First-principles data

| compound | case | theory | remark | result |
|---|---|---|---|---|
| isolated neutral Na–Cr atom pair | lowest electronic state found, relative to the separate atoms | scalar-relativistic CCSD(T) | not checked against measurements | interatomic potential at 1 Å 57.17 eV; interatomic potential at 1.1 Å 37.30 eV; interatomic potential at 1.2 Å 24.41 eV; interatomic potential at 1.3 Å 15.90 eV; interatomic potential at 1.4 Å 10.49 eV; interatomic potential at 1.5 Å 7.018 eV |
| lone Cu adatom on Cu(111) precovered with 0.25 ML of Cl | - | transition-state theory on PBEsol with r2SCAN+rVV10's prefactor | not checked against measurements; the added element's arrangement is assumed | single-path hopping rate in the most favourable direction at 25 °C 2.3e+08 s⁻¹; single-path hopping rate in the most favourable direction at 100 °C 1.7e+09 s⁻¹; single-path hopping rate in the most favourable direction at 250 °C 1.6e+10 s⁻¹; single-path hopping rate in the most favourable direction at 400 °C 5.4e+10 s⁻¹ |